DFT results

amorphous InGaZnO4 quenched at 270 K/ps, O atom (neighbours Ga at 1.87 Å (which has 4 O), Zn at 2.07 Å (3 O), Zn at 2.09 Å (4 O), Zn at 2.14 Å (5 O); 3.24 Å from the defect) at interstitial H (charge -1; as H on metal; nearest metals Zn at 1.7 Å, In at 1.8 Å, Zn at 2.9 Å, Ga at 3.2 Å and In at 3.4 Å) / r²SCAN (remark: not checked against measurements; a learned potential made the glass; usually not the lowest form at this charge; includes a lasting rearrangement of the glass; without the cell's charged background, about 0.2 eV higher per unit of positive charge; with the core hole its sign may differ) / O 1s BE shift (initial state only) vs. mean O BE of the defect-free film 0.23 eV / defect-induced initial-state shift in the O 1s binding energy of the same atom 0.79 eV
amorphous In-Ga-Zn oxide (In:Ga:Zn = 4:2:3), O atom (bonded to 1 In and 2 Ga; 3.31 Å from the defect) at an O vacancy holding two H (charge 0; as two H on metals; the missing O was bonded to 3 In; nearest metals In at 1.9 Å, In at 2.2 Å, In at 2.3 Å, Zn at 2.9 Å and Zn at 3.2 Å) / r²SCAN (remark: not checked against measurements; a learned potential made the glass; with the core hole its sign may differ) / O 1s BE shift (initial state only) vs. mean O BE of the defect-free film -0.06 eV / defect-induced initial-state shift in the O 1s binding energy of the same atom 0.09 eV